At the DFT (PBEsol) level, D019 ZrNi3 (space group P63/mmc) (r2SCAN structure) shows an a-axis ρ₀λ figure of merit in the constant-mean-free-path approximation of 46.6 ×10⁻¹⁶ Ω m², a ρ₀λ product along c (constant mean free path approximation) of 16.5 ×10⁻¹⁶ Ω m² and a ρλ product (constant mean free path, from the direction-averaged conductivity) of 29.0 ×10⁻¹⁶ Ω m². At the r2SCAN meta-GGA level, an O atom (bonded to 1 In, 1 Ga and 1 Zn; 3.19 Å from the defect) at an O vacancy holding one H (charge +1; as H on metal; the missing O was bonded to 1 Ga and 3 Zn; nearest metals Ga at 1.9 Å, Zn at 2.1 Å, Zn at 2.7 Å, Zn at 3.3 Å and Zn at 3.4 Å) in low-density a-InGaZnO$_4$ model with ρ = 5.53 g·cm⁻³ (remark: such values missed their lab check; a learned potential made the glass) shows a C_Q(¹⁷O) of 5.07 MHz and an asymmetry parameter of the nuclear quadrupole interaction of 0.52. According to RPBE, the $\mathrm{Mn_{Ag}}$ defect in Ag (remark: the same calculation in PBEsol missed its lab check) has an isotropic elastic dipole (positive for lattice expansion) of -1.1 eV. According to PBEsol on HSE06 geometries, $\mathrm{Si_{N}}$–$\mathrm{V_{N}}$ in β-Si$_3$N$_4$ (charge -3, spin 1/2, on the N site with 3 Si at a mean 1.74 Å and the N site with 3 Si at a mean 1.74 Å, about C1 symmetry, nucleus: Si with 3 N at 1.74 to 1.79 Å and 1 Si at 2.20 Å, 4.74 Å from the atom with the most spin) has an integrated spin magnetization in the atom's Voronoi volume of 0.046 electrons. According to RPBE//r2SCAN+rVV10, hydroxylated anatase TiO$_2$(001) (4.7 terminal OH nm⁻²) after exchange of 4.7 OH nm⁻² for Br (surface area of 1.28 nm² per cell) has a change in the vacuum level from the unmodified surface, with potentials aligned deep in the slab of 0.69 eV. According to r2SCAN+rVV10 with HSE06 band edges + a hydrogenic model with r2SCAN's band mass, the $\mathrm{Si_{Sb}}$ defect in alpha-Sb$_2$Te$_3$ (optimal growth conditions for doping, Si at -0.02 eV and Sb at 0 eV on a chemical-potential scale where the pure elements are 0) (remark: an unsure finite-size correction; not checked against measurements) has an E$_{form}$ at the VBM (q = 0) of 0.85 eV. At the harmonic transition-state theory on RPBE//rev-vdW-DF2 level, bond scission in C$_2$H$_5$* yielding C$_2$H$_4$* + H* on Si-terminated TiSi(210) (axes chosen so that b < c < a) shows a log10 of the forward rate constant in s⁻¹ at 200 °C of 6.4, a log10 of the forward rate constant in s⁻¹ at 300 °C of 7.6, a log10 of the forward rate constant in s⁻¹ at 400 °C of 8.4 and a log₁₀(k_−1/s⁻¹), reverse step, per site with θ = 1 for each reacting adsorbate, T = 300 °C of 12.0. At the r2SCAN+rVV10 level, CH on Te's site in free-standing monolayer GaTe shows an equilibrium charge state at midgap of -1 e. According to HSE06 hybrid DFT, the $\mathrm{Zn_{i}}$ defect in GaP (defect charge of +2) has a nearest-neighbor Zn–P distance (4 P atoms) of 2.41 angstrom, a longitudinal force constant Φ$_L$(Zn–P) for the 4 P atoms nearest to Zn of 3.8 eV/Å², a nearest-neighbor Zn–Ga distance (6 Ga atoms) of 2.84 angstrom and a longitudinal force constant Φ$_L$(Zn–Ga) for the 6 Ga atoms nearest to Zn of 2.0 eV/Å². According to transition-state theory on rev-vdW-DF2//r2SCAN+rVV10, the reaction F* + aniline → NHPh* + HF on (111) face of TiN with a complete fluorine adlayer in the bulk-continuation nitrogen sites (at a gas pressure of 10 Pa, in a 0.93 nm² simulation cell) (remark: this method missed its lab check on sticking probabilities) has an activation energy for reaction out of the adsorbed state from the Arrhenius equation at 250 °C of 2.34 eV, a log10[k(250 °C)/s⁻¹] for the adsorbed precursor state reacting of -11.2, a log10 of the backward rate constant (s⁻¹) at 250 °C of 1.4 and a log10 of the reactive uptake coefficient at 250 °C of -24.5. At the ωB97M-V/SMD//B3LYP-D4 with no outer waters level, the formation of [Fe(CN)$_4$(H$_2$O)$_2$]⁻ from [Fe(CN)$_3$(H$_2$O)$_3$] and CN⁻ in aqueous solution with release of H$_2$O (ligand, in any protonation state: cyanide) (remark: this method missed its lab check; the method's mean absolute error on like measurements is 8.1 log units) shows a log10 of the stability constant at 25 °C of 13.9 and a standard Gibbs free energy of reaction at 25 °C of -79.3 kJ/mol. According to rev-vdW-DF2, Zn adatom on Co(0001) (remark: this method missed its lab check on binding energies) has a harmonic free energy of adsorption at 10 Pa and 200 °C of -0.45 eV, a harmonic free energy of adsorption at 10 Pa and 300 °C of -0.26 eV and a harmonic free energy of adsorption at 10 Pa and 400 °C of -0.06 eV. According to r2SCAN meta-GGA, aluminum-doped tetragonal ZrO$_2$ (space group P42/nmc) with Al on 12.5% of its cation sites and compensating vacancies on 3.12% of its O sites (zero external stress, random alloy modelled by one Zr$_{28}$Al$_4$O$_{62}$ SQS) (remark: not checked against measurements; the tetragonal cell is distorted, and is tetragonal only on average) has a smallest of the three pseudocubic lattice parameters of 5.059 angstrom, an intermediate-length cell edge in the pseudocubic setting of 5.088 angstrom and a longest edge of the pseudocubic cell of 5.173 angstrom. At the r2SCAN+rVV10 level, layered hexagonal GaN co-doped with 12.5 cat% Ca and 12.5 cat% Ti, held flat (zero external stress, random alloy modelled by one Ga$_{36}$Ca$_6$Ti$_6$N$_{48}$ SQS) shows a volume per cation site of 23.33 Å3 and a lattice constant ratio (c/a) of 1.354. At the r2SCAN meta-GGA level, a Zn atom (bonded to 4 O; 3.43 Å from the defect) at an O vacancy holding one H (charge -1; as H on metal; the missing O was bonded to 3 In and 1 Zn; nearest metals In at 1.7 Å, Zn at 2.0 Å, Zn at 2.2 Å, Zn at 2.7 Å and Zn at 3.0 Å) in indium zinc oxide (amorphous, 1 In per 3 Zn) (remark: such values missed their lab check; a learned potential made the glass; it may ionize in a larger cell; metals trap two of the electrons, and in HSE06 such forms are almost never as stable as charge +1) shows a ⁶⁷Zn C_Q of -8.6 MHz and an asymmetry parameter of the nuclear quadrupole interaction of 0.70. According to HSE06 hybrid DFT, the $\mathrm{Ru_{i}}$ defect in TiZrPb$_2$O$_6$ (space group R3m) (remark: this charge state isn't settled) has a nearest-neighbour Ru–O distance, charge state 0 of 2.12 angstrom. At the HSE06 hybrid DFT level, interstitial molecular H$_2$ in amorphous In-Ga-Zn-O with In:Ga:Zn of 5:1:3 (ε$_F$ at the CBM, chemical potential taken from H$_2$ gas) (remark: a learned potential made the glass; not checked against measurements) shows a formation energy SD across sites bordering voids (H$_2$ undissociated, charge state 0) of 0.15 eV. At the r2SCAN+rVV10 level, a gain peak (mostly the O-H stretch of OH bonded to Hf) in the infrared difference spectrum (after less before, reacting groups only, field normal to the surface, 20 cm-1 line width) of the step (O)2HfCl2* + H2O → (O)2HfCl(OH)* + HCl (earlier: HfCl4 binds at O-H and loses Cl as HCl, then the grafted group loses Cl as HCl to another O-H) on HfO$_2$($\bar{1}$11) (monoclinic, hydroxylated, terminal OH 2.3/nm², bridging OH 2.3/nm²) (in-plane cell area of 1.3 nm²) (remark: not checked against measurements; the product may have lower forms) shows an IR intensity increase ΔI per cell, as one line of the same peak height of 11 km/mol. At the HISS level, an O vacancy near the interface of monoclinic HfO2(001) on amorphous SiO2 (6.2 Å into the amorphous SiO2 from interface 1, at a site bonded to 2 Si, Fermi level at the VBM of monoclinic HfO2, against O2 molecules) (remark: one site in one model; includes a wider rearrangement of the stack; not converged with the cell's size; not checked against measurements) shows a defect formation energy E$_f$ for q = +2 of -3.42 eV. At the r2SCAN on r2SCAN+rVV10 geometries level, one Xe atom in amorphous hydrogenated silicon carbonitride (a-SiCN:H) containing 39 at.% hydrogen (Si$_{36}$N$_{22}$C$_{28}$H$_{54}$ model) (site of lowest insertion energy in one supercell, nearest atom of the unperturbed glass 2.79 Å from its center, tightest contact Xe–H 2.84 Å) (remark: not checked against measurements; the glass is a bond-switching model) shows an energy of solution from the gas phase (negative if energetically favourable) of -0.04 eV. According to DFT (PBEsol), Zn/O co-substituted wurtzite GaN (8.33% of cation sites Zn, 8.33% of anion sites O) (zero external stress, random alloy modelled by one Ga$_{44}$Zn$_4$N$_{44}$O$_4$ SQS) (remark: not checked against measurements) has a cell parameter a of 3.188 angstrom and a lattice parameter c of 5.192 angstrom. At the r2SCAN+rVV10 with HSE06 band edges level, the $\mathrm{Si_{Ge}}$ defect in α-GeSe (space group Pnma) shows a single stable charge state of the dopant of 0.00 e. According to CCSD(T)//ωB97X-D3(BJ), the gas-phase dissociative ionization e⁻ + GeH2MeCl → GeHMeCl + H⁺ + 2 e⁻ (remark: not checked against measurements) has a thermodynamic energy threshold E$_{thr}$ at 0 K of 17.17 eV. At the r2SCAN meta-GGA level, rock salt-type Ga$_{0.75}$Sc$_{0.25}$N:Al (8.33% of cations) (zero external stress, random alloy modelled by one Ga$_{32}$Sc$_{12}$Al$_4$N$_{48}$ SQS) shows a cell parameter a of 4.285 angstrom.